Computed values

Co5Cu3 (R-3m, No. 166), (0001) biaxial strain, ε = +0.75%
functional: r2SCAN
magnetization M: 1.14 μB per atom

Fe2S3N (C2/m, No. 12), C2/m configuration, 0% heteroatomic pairs
functional: r²SCAN+rVV10
magnetization M: 0.17 μB per atom

CaCo2O3 (Cmmm, No. 65)
functional: BEEF-vdW
magnetization M: 0.56 μB per atom

Rh4CoSi2 (R-3m, No. 166), uud spin arrangement
functional: r2SCAN
magnetization M: 0.12 μB per atom

FeTeMoO6 (P21212, No. 18)
functional: rVV10
remark: not the ground state
magnetization M: 0.44 μB per atom

CrAsS2 (C2/m)
functional: r²SCAN+rVV10
magnetization M: 0.00 μB per atom

Ca3NiMnO6 (R-3c, No. 167), (11-20) biaxial strain, ε = -3.6%
functional: PBEsol
remark: not the ground state
magnetization M: 0.45 μB per atom

ZrVCu2Pb4 (P4mm, No. 99)
functional: r2SCAN
magnetization M: 0.33 μB per atom

americium phosphide (Fm-3m, No. 225)
functional: HSE06
magnetization M: 3.00 μB per atom

Mn4Fe (I4/m, No. 87)
functional: PBEsol
remark: doubtful: it relaxed to a cell whose proportions differ from the given one's by over 8%
magnetization M: 1.10 μB per atom

Sc5Co4Ga (P4/mmm, No. 123)
functional: PBEsol
magnetization M: 0.04 μB per atom

LaNi7O12 (Im-3, No. 204)
functional: N12
magnetization M: 0.18 μB per atom

CuMnO2 (P-1, No. 2), +2% strain applied along the [100] axis
functional: PBEsol
magnetization M: 0.00 μB per atom

Cr3AgO8 (C2/m, No. 12)
functional: r2SCAN
magnetization M: 0.25 μB per atom

CaCo2As2 (I4/mmm, No. 139)
functional: PBEsol+SOC
magnetization M: 0.24 μB per atom

Pb2FeTaO6 (P4/mmm), -3.6% biaxial strain in the (110) plane, other dimensions held
functional: LDA+U
remark: not the ground state
magnetization M: 0.50 μB per atom